A neutral Zr vacancy defect (VZr) (site 2 of 2) in Zr$_2$TiSiO$_8$ [Cmm2, no. 35] (48-atom cell, chemical potentials of the pure elements) was studied in r²SCAN+D3(BJ) (remark: doubtful), where its ΔE$_f$ equals 15.72 eV.
Within HSE06 hybrid DFT, a neutral Ag vacancy defect (VAg) (next to 6 Ag and 6 Cu) in Ag$_6$Cu$_5$Al [Amm2, no. 38] (36-atom cell, chemical potentials of the pure elements) (remark: doubtful: it includes the strain energy of another functional's geometry) is found to have a ΔE$_f$ of 0.79 eV.
Within HSE06 hybrid DFT, a neutral Nb-on-Ti antisite (site 1 of 3) in ZrTi3NbN5 [R3m] (40-atom cell, from the pure elements) (remark: doubtful: it includes the strain energy of another functional's geometry) is found to have a ΔE$_f$ of 1.28 eV.
Within vdW-DF-cx, a neutral Ru vacancy defect (VRu) in RuPtNi$_2$Al$_4$ [P4mm, no. 99] (32-atom cell, chemical potentials of the pure elements) (remark: doubtful: it includes the strain energy of another functional's geometry) is found to have a ΔE$_f$ of 1.85 eV.
A neutral Cl vacancy (site 2 of 7) in TlBi2Cl7 [P-1] (40-atom cell, from the pure elements) was studied in HSE06 hybrid DFT (remark: doubtful: it includes the strain energy of another functional's geometry), where its ΔE$_f$ equals 2.49 eV.
Neutral antisite P on the Ga sublattice (PGa) (site 3 of 6) in InGa$_6$P$_3$Sb$_4$ [Cm, no. 8] (42-atom cell, chemical potentials of the pure elements) was studied in r2SCAN meta-GGA, where its ΔE$_f$ equals 2.23 eV.
A neutral Ni vacancy (site 2 of 4) in Ni9Sn2Sb [I4/mmm] (48-atom cell, from the pure elements) was studied in PET-OMat-S (machine-learned potential), where its ΔE$_f$ equals 0.56 eV.
A neutral Pt vacancy (site 1 of 3) in Mg4YPt5 [P4/mmm] (40-atom cell, from the pure elements) was studied in vdW-DF2 (remark: doubtful: it includes the strain energy of another functional's geometry), where its ΔE$_f$ equals 1.66 eV.
A neutral Cd vacancy (next to 4 Te) in Cd2Hg2STe3 [P3m1] (32-atom cell, from the pure elements) was studied in MACE-MPA-0 (machine-learned potential), where its ΔE$_f$ equals 1.72 eV.
Within PET-OMat-S (machine-learned potential), neutral antisite Ti on the Al sublattice (TiAl) (next to 8 Al and 4 Mo) in Ti$_2$MoAl$_5$ [P4/mmm, no. 123] (32-atom cell, chemical potentials of the pure elements) is found to have a ΔE$_f$ of -0.76 eV.
Within HSE06 hybrid DFT, a neutral Ag vacancy defect (VAg) (site 1 of 3) in Ag$_5$Al [Cmmm, no. 65] (supercell of 36 atoms, under silver-rich conditions) (remark: doubtful: it includes the strain energy of another functional's geometry) is found to have a ΔE$_f$ of 0.60 eV.
A neutral N interstitial defect ($\mathrm{N_{i}}$) in Yb$_4$As$_3$ [I$\bar{4}$3d, no. 220] (supercell of 28 atoms, under arsenic-rich conditions) was studied in r2SCAN meta-GGA, where its ΔE$_f$ equals 1.85 eV.
Within GGA-PBEsol, a neutral Pd-on-Ni antisite (site 3 of 3) in PdNi3Se6 [R3] (30-atom cell, from the pure elements) is found to have a ΔE$_f$ of 0.08 eV.
Neutral antisite P on the Al sublattice (PAl) (next to 3 As and 1 P) in Al$_6$PAs$_5$ [C222, no. 21] (48-atom cell, chemical potentials of the pure elements) was studied in GGA-PBEsol, where its ΔE$_f$ equals 2.65 eV.
Within PET-OMat-S (machine-learned potential), neutral antisite Si on the Ge sublattice (SiGe) (site 1 of 2) in PdCo$_7$Si$_2$Ge$_2$ [Pm, no. 6] (24-atom cell, chemical potentials of the pure elements) is found to have a ΔE$_f$ of -0.84 eV.
A neutral Ge vacancy defect (VGe) (site 1 of 3) in Pd$_4$PtNiGe$_3$ [P1, no. 1] (27-atom cell, chemical potentials of the pure elements) was studied in r2SCAN meta-GGA, where its ΔE$_f$ equals 2.30 eV.
The neutral F self-interstitial ($\mathrm{F_{i}}$) in Cs$_2$CoS$_2$F [P$\bar{3}$m1, no. 164] (24-atom cell, chemical potentials of the pure elements) was studied in BEEF-vdW (remark: doubtful: it includes the strain energy of another functional's geometry), where its ΔE$_f$ equals -2.11 eV.
The neutral Hg self-interstitial ($\mathrm{Hg_{i}}$) in MgCdHgTe$_3$ [P$\bar{4}$m2, no. 115] (24-atom cell, chemical potentials of the pure elements) was studied in r2SCAN meta-GGA, where its ΔE$_f$ equals 1.57 eV.
Within HSE06 hybrid DFT, neutral antisite Al on the Hf sublattice (AlHf) in Hf$_2$PdAl$_3$ [P6$_3$/mmc, no. 194] (36-atom cell, chemical potentials of the pure elements) (remark: doubtful: it includes the strain energy of another functional's geometry) is found to have a ΔE$_f$ of 0.67 eV.
A neutral Ag vacancy defect (VAg) (13-fold site) in MgLa$_3$Ag$_4$ [P4/mmm, no. 123] (32-atom cell, chemical potentials of the pure elements) was studied in SevenNet-l3i5 (machine-learned potential) (remark: doubtful: the cell's symmetry or starting geometry may have kept it from a lower structure), where its ΔE$_f$ equals 0.79 eV.
A neutral Cu interstitial defect ($\mathrm{Cu_{i}}$) in K$_2$AlH$_5$ [P4/mmm, no. 123] (32-atom cell, chemical potentials of the pure elements) was studied in PBEsol+D3(BJ) (remark: doubtful: it includes the strain energy of another functional's geometry), where its ΔE$_f$ equals 2.27 eV.
Within MACE-MPA-0 (machine-learned potential), a neutral C vacancy (site 3 of 3) in HfZr4C5 [C2/m] (30-atom cell, from the pure elements) is found to have a ΔE$_f$ of 1.04 eV.
Within PET-OMat-S (machine-learned potential), neutral antisite Te on the Pd sublattice (TePd) (6-fold site) in MgPd$_7$As$_2$Te$_2$ [I4/mmm, no. 139] (24-atom cell, chemical potentials of the pure elements) is found to have a ΔE$_f$ of 1.85 eV.
Within SCAN+rVV10, a neutral Ga vacancy in a sheet of GaBNP (32-atom cell, from the pure elements) (remark: doubtful: it includes the strain energy of another functional's geometry) is found to have a ΔE$_f$ of 5.41 eV.
Within r2SCAN meta-GGA, a neutral Mo vacancy defect (VMo) in MoRu$_4$Al$_3$ [I4/mmm, no. 139] (32-atom cell, chemical potentials of the pure elements) (remark: doubtful) is found to have a ΔE$_f$ of 4.07 eV.
Within GGA-PBEsol, a neutral Li vacancy defect (VLi) in Ba$_2$LiOsO$_6$ [Fm$\bar{3}$m, no. 225] (40-atom cell, chemical potentials of the pure elements) (remark: doubtful: two programs disagree under PBEsol) is found to have a ΔE$_f$ of 3.52 eV.
A neutral Au vacancy (site 1 of 3) in PdAu3 [Pmm2] (32-atom cell, Pd-rich) was studied in GGA-PBEsol, where its ΔE$_f$ equals 0.75 eV.
The neutral Zn self-interstitial ($\mathrm{Zn_{i}}$) in Sr$_4$Zn$_3$Ge [Pmm2, no. 25] (32-atom cell, chemical potentials of the pure elements) was studied in HSE06 hybrid DFT (remark: doubtful: it includes the strain energy of another functional's geometry), where its ΔE$_f$ equals 0.64 eV.
Within HSE06 hybrid DFT, neutral antisite Cl on the Br sublattice (ClBr) in Tl$_2$WCl$_4$Br$_2$ [C2/m, no. 12] (36-atom cell, chemical potentials of the pure elements) (remark: doubtful: it includes the strain energy of another functional's geometry) is found to have a ΔE$_f$ of -1.21 eV.
Within BEEF-vdW, a neutral W vacancy defect (VW) (site 1 of 2) in Ta$_2$W$_2$MoSi$_{10}$ [Fmm2, no. 42] (45-atom cell, chemical potentials of the pure elements) (remark: doubtful: it includes the strain energy of another functional's geometry) is found to have a ΔE$_f$ of 4.02 eV.
Within MACE-MPA-0 (machine-learned potential), a neutral Au vacancy defect (VAu) in Ba$_8$Au$_2$AgP [P2/m, no. 10] (24-atom cell, chemical potentials of the pure elements) is found to have a ΔE$_f$ of 1.60 eV.
Within MS1, a neutral Pt vacancy defect (VPt) (next to 8 Mo and 4 W) in ordered W$_{1.5}$Mo$_{1.5}$Pt [P$\bar{4}$m2, no. 115] (32-atom cell, chemical potentials of the pure elements) (remark: doubtful: it includes the strain energy of another functional's geometry) is found to have a ΔE$_f$ of 4.72 eV.